DFT results

compound & symmetry & functional & E_f [eV/atom] \\
\hline
SrHgF5 & C2/c & DFT-r2SCAN & -2.48 \\